Calculated properties

Within r2SCAN+rVV10, Ca+Ti co-substituted AlN in the zinc blende structure (cation site fractions: Ca 4.17%, Ti 4.17%) (fully relaxed Al44Ca2Ti2N48 supercell, one special quasi-random structure) is found to have a volume per cation of 21.44 Å3.

Within rev-vdW-DF2//r2SCAN+rVV10, the reaction RuCp2 → Ru(C5H5)* + C5H5* (RuCp2 = bis(cyclopentadienyl)ruthenium) on a-Ta2O5 slab with 4.7 surface OH per nm² (A = 1.27 nm² per cell) (remark: r2SCAN+rVV10 missed its lab check on barriers; one patch of a glass that a learned potential made; the saddle may be that of another motion; the slab has a lower form) is found to have a reaction barrier from the adsorbed state of 2.51 eV and a transition-state energy relative to the separated reactants of 1.54 eV.

Within ωB97X-D3(BJ), gaseous Zn(iPr) (name: isopropylzinc) is found to have a distance between the central Zn atom and a coordinating C atom of 2.082 angstrom.

Within rev-vdW-DF2, the reaction AlH(CH3)2I* → AlH(CH3)I* + CH3* on Al-terminated Al3Ti(110) (remark: this method puts whole depositions too far uphill; a bond is so stretched that an adsorbate may be little more than its pieces) is found to have a Δ_rE for separately adsorbed species of -0.01 eV.

A S interstitial defect in wurtzite AlN (P63mc) (most stable configuration on the diffusion path) was studied in GGA-PBEsol (remark: not checked against measurements), where its relaxation volume in charge state 0 equals 18.4 Å3.

An O atom (bonded to 1 In and 2 Ga; 3.12 Å from the defect) at an O vacancy holding two H (charge +2; as one H on metal and a hydroxyl; the missing O was bonded to 2 Ga and 1 Zn; nearest metals Ga at 1.8 Å, Ga at 1.9 Å, Zn at 2.5 Å, Zn at 3.9 Å and Ga at 3.9 Å) in amorphous InGaZnO4 was studied in r²SCAN (remark: not checked against measurements; a learned potential made the glass; without the cell's charged background, about 0.2 eV higher per unit of positive charge; with the core hole its sign may differ), where its initial-state O 1s core-level shift (CLS) from the mean O binding energy in the defect-free film equals 0.51 eV and its defect-induced initial-state shift in the O 1s binding energy of the same atom equals 0.15 eV.

A Ca interstitial defect in diamond cubic Si (μ_tot(q = +1) = 1 μB, μ_tot(q = 0) = 2 μB) was studied in DD-r2SCAN (remark: the spin is unsure; depends on the cell's size; from an extrapolated curve; such barriers missed their lab check, and real ones can be far lower), where its classical electron capture barrier at charge +1 from the configuration coordinate diagram equals 0.11 eV.

Within HSE, H_i near the Al2O3/4H-SiC(0001) interface (2.5 Å into the 4H-SiC from interface 1, the Si face, (0001), of 4H-SiC against Al2O3, bonded to 1 C + 1 Si at charge +1, bonded to 3 Si at charge -1) (remark: one site in one model) is found to have a net magnetic moment (spin only) in charge state -1 of 0.00 Bohr magnetons, a nearest-neighbour distance of the H atom (H–Si), q = -1 of 1.734 angstrom and a net atomic charge on the H atom from IAO population analysis, charge state -1 of -0.29 e.

Pt in place of one Si atom in the top plane of the Si-terminated hexagonal MoSi2(10-11) surface was studied in rev-vdW-DF2 (remark: this method missed its lab check on pure metals), where its substitution energy of Pt for Si relative to bulk Pt and bulk Si equals 0.63 eV and its ΔE_seg (this site minus the equivalent site at 4.5 Å depth) equals -0.62 eV.

Within ωB97M-V//ωB97X-D3(BJ), the gas-phase dissociation MoO2(NMe2)2 → MoO(NMe2)2 + O (remark: not checked against measurements) is found to have a BDE at 0 K of 6.47 eV.

Within r²SCAN, Sn-doped InP (F-43m, 6.1×10²⁰ cm⁻³, 3.12% of In sites substituted) (ordered doping with neutral centers, lattice parameters constrained to undoped r2SCAN+rVV10 values, excluding spin-orbit coupling) (remark: the same calculation in HSE06 missed its lab check) is found to have a computed E_g(doped) − E_g(undoped), taken between host-like band edges of -0.080 eV.

Within r2SCAN+rVV10, a 180° ferroelectric domain wall lying in the (10-10) plane of wurtzite Zn0.750Cd0.250O (IDB* boundary (zigzag), random-alloy model with 216 sites, one configuration only) is found to have a mean Zn bond length in the bulk-like region of a domain of 1.974 angstrom, a mean Cd bond length in the bulk-like region of a domain of 2.174 angstrom, an average zinc bond length at the domain wall of 1.972 angstrom and an average cadmium bond length at the domain wall of 2.182 angstrom.

Within r2SCAN+rVV10, Co(0001) with Mn in a quarter of its top layer (remark: the added element's arrangement is assumed) is found to have an electron work function of 4.5 eV.

A Cl atom (bonded to Al, and to Rh of the surface) of intact adsorbed AlMeCl2 on bare Rh(111) (coverage 1.01 per nm²) was studied in PBEsol ΔSCF on r2SCAN+rVV10 geometries (remark: its lab check passed, but had no case like this), where its Cl 2p3/2 core-level binding energy (CLBE, Fermi-level reference, aligned to one measured peak) equals 198.56 eV.

Ti-site Ag in rutile (TiO2) (μ_tot(q = -2) = 1 μB, μ_tot(q = -3) = 0 μB) was studied in HSE (remark: depends on the cell's size; such values missed their lab check), where its emission bandwidth at 0 K for electron capture by a center of charge -2 equals 0.50 eV.

Mn substituting for Al at the Σ3 (112)[1-10] symmetric tilt grain boundary in CsCl-type RhAl (substituting on the most open Al site, one solute atom per 0.87 nm²) was studied in r²SCAN (remark: not checked against measurements), where its segregation energy relative to a substitutional site in bulk RhAl (negative = favorable segregation) equals 0.14 eV.

An O atom (bonded to 3 Ga at 1.80 to 1.94 Å) in amorphous In-Ga-Zn-O (In:Ga:Zn = 2:3:1) (undefected host, quenched structure no. 2) was studied in r²SCAN (remark: such values missed their lab check; a learned potential made the glass), where its ¹⁷O C_Q equals 5.15 MHz and its quadrupolar asymmetry equals 0.65.

A Li interstitial defect in monoclinic ZrO2 (most stable configuration on the diffusion path) was studied in HSE (remark: a rival form or path lies close; not checked against measurements), where its charge-state +1 relaxation volume, Fermi level pinned to the valence band edge equals 2.7 Å3 and its relaxation volume for q = +1, E_F at the CBM equals 2.2 Å3.

Mo(C6H6)2 adsorbed on a full inhibitor layer of aniline (bound by aniline → C6H6N* + ½ H2; 4.5 per nm²) on pristine TiN(100) (A = 1.78 nm² per cell) was studied in r2SCAN+rVV10, where its shortest C–H distance between the molecule and an inhibitor (C in the molecule, H in the inhibitor) equals 2.65 angstrom, its height of the precursor Mo atom above the topmost heavy atom of the undisturbed layer equals 3.8 angstrom and its sum of the Bader net atomic charges over the adsorbed molecule equals 0.19 e.

Within r²SCAN, the F_O defect in a-In-Zn-O (In/Zn = 1/2) (site-averaged value) (remark: a learned potential made the glass; not checked against measurements; some sites trap no further electrons; some of its traps are shallow in r2SCAN, and may ionise in a larger cell) is found to have a charge-state transition level (+1/−1) under the CBM of -1.15 eV.

Ta(CH3)NCl2 on N-terminated ε-TaN(10-11) was studied in rev-vdW-DF2, where its longest Ta-Cl bond length in the adsorbate equals 2.75 angstrom and its intra-adsorbate Ta–N bond length equals 1.86 angstrom.

Within r2SCAN+rVV10, NO/fluorinated α-Al2O3(0001) (15.3 bridging F nm⁻²) (coverage 0.73 × 10¹⁴ cm⁻², molecular state) is found to have a d_min(N_ads···F_surf), nonbonded of 2.96 angstrom and a maximum change in N–O bond length upon adsorption of 0.000 angstrom.

Within TASK, interstitial hydrogen close to the interface of a HfO2/SiO2 bilayer on (001)-oriented Si0.75Ge0.25 biaxially strained to the Si lattice constant (interface 4: Si0.75Ge0.25(001)/SiO2, lower Si0.75Ge0.25 face, 0.4 Å into Si0.75Ge0.25, coordination: 2 Si (q = +1), 1 Si (q = -1)) (remark: one site in one model; one charge is only metastable; the same calculation in HSE06 missed its lab check) is found to have a thermodynamic charge transition level ε(0/-1) referenced to the Si0.75Ge0.25 valence band maximum of -0.07 eV.

Within HISS, F_i in a-Ga-Zn-O (Ga:Zn = 1:5) (site where it relaxes to a fluoride ion in charge state -1, F coordinated to two Zn atoms at 1.93 and 1.99 Å, E_F at the CBM, relative to ½F2) (remark: a learned potential made the glass; not checked against measurements; one site in one model) is found to have a defect formation energy, q = -1 of -4.06 eV.